Computed values

Task: estimate the r²SCAN result for Ti2CN [Pmma].
Answer: ρ 5.146 g cm⁻³, mean distance to the closest neighbouring atom 2.133 Å, lattice constant a 5.016 Å, unit-cell parameter b 3.007 Å, cell length c 5.209 Å and average of the 6 shortest interatomic distances from the Ti site 2.142 Å

Task: estimate the r²SCAN result for RuPt3 [Pmmm].
Answer: ρ 19.23 g cm⁻³, mean distance to the closest neighbouring atom 2.707 Å, lattice constant a 2.758 Å, unit-cell parameter b 3.888 Å, cell length c 5.529 Å and average of the 12 shortest interatomic distances from the Ru site 2.741 Å

Q: What does r²SCAN give for the Ti-Cu-Pt-Ga compound Ti2CuPtGa2 [P-6m2]?
A: The ρ is 9.215 g cm⁻³, the mean distance to the closest neighbouring atom is 2.581 Å, the lattice constant a is 4.299 Å, the cell length c is 5.559 Å and the average of the 11 shortest interatomic distances from the Cu site is 2.734 Å.

Q: What does r²SCAN give for the V-Cr-Mo compound V4CrMo5 [Amm2]?
A: The ρ is 8.621 g cm⁻³, the mean distance to the closest neighbouring atom is 2.627 Å, the lattice constant a is 4.314 Å, the unit-cell parameter b is 4.313 Å, the cell length c is 15.23 Å and the mean nearest-neighbour (NN) distance of chromium for a coordination number of 8 is 2.630 Å.

Q: What does r²SCAN give for Cd3SSe2 [P3m1]?
A: The ρ is 5.263 g cm⁻³, the mean distance to the closest neighbouring atom is 2.601 Å, the lattice constant a is 4.279 Å, the cell length c is 10.49 Å and the average of the 4 shortest interatomic distances from the Cd site is 2.622 Å.

Q: What does r²SCAN give for cesium gold bismuth antimonide (Cs4Au2BiSb) [Amm2]?
A: The ρ is 5.981 g cm⁻³, the mean distance to the closest neighbouring atom is 3.179 Å, the lattice constant a is 7.379 Å, the unit-cell parameter b is 11.82 Å, the cell length c is 7.998 Å and the average of the 2 shortest interatomic distances from the Bi site is 2.751 Å.

Task: estimate the r²SCAN result for Pb3HgSn2Te6 [Amm2].
Answer: ρ 7.658 g cm⁻³, mean distance to the closest neighbouring atom 3.178 Å, lattice constant a 6.396 Å, unit-cell parameter b 6.395 Å, cell length c 19.35 Å and average of the 6 shortest interatomic distances from the Hg site 3.213 Å

Q: What does r²SCAN give for In2GaN3 [Imm2]?
A: The ρ is 6.714 g cm⁻³, the mean distance to the closest neighbouring atom is 2.021 Å, the lattice constant a is 3.399 Å, the unit-cell parameter b is 10.25 Å, the cell length c is 4.846 Å and the average of the 4 shortest interatomic distances from the N site is 2.094 Å.

Task: estimate the PBEsol result for cesium rubidium lead chloride (CsRbPb2Cl6) [Pmn21].
Answer: ρ 4.466 g cm⁻³, mean distance to the closest neighbouring atom 2.931 Å, lattice constant a 4.395 Å, unit-cell parameter b 9.043 Å, cell length c 15.82 Å and mean first-shell distance ⟨R⟩ for the Cl site 2.896 Å

Task: estimate the r²SCAN result for Sr2GeSe3 [P-3m1].
Answer: ρ 4.760 g cm⁻³, mean distance to the closest neighbouring atom 3.016 Å, lattice constant a 4.310 Å, cell length c 10.51 Å and average of the 6 shortest interatomic distances from the Ge site 2.929 Å

Q: What does PBEsol give for cadmium tin selenide (CdSn4Se5) [I4/m]?
A: The ρ is 6.366 g cm⁻³, the mean distance to the closest neighbouring atom is 2.874 Å, the lattice constant a is 9.306 Å, the cell length c is 5.916 Å and the average of the 6 shortest interatomic distances from the Se site is 2.949 Å.

Task: estimate the r²SCAN result for zirconium vanadium nickel germanide (ZrVNi2Ge4) [P4mm].
Answer: ρ 7.641 g cm⁻³, mean distance to the closest neighbouring atom 2.516 Å, lattice constant a 3.691 Å, cell length c 8.775 Å and average of the 12 shortest interatomic distances from the V site 2.749 Å